Simulation summary

Within rev-vdW-DF2, SiBr on Si-terminated Mo5Si3(110) is found to have a nearest-neighbour Si_ads–Mo_surf distance of 2.41 angstrom, a shortest bond from adsorbate Si to surface Si of 2.64 angstrom and a d(Si–Br) in the adsorbate of 2.23 angstrom.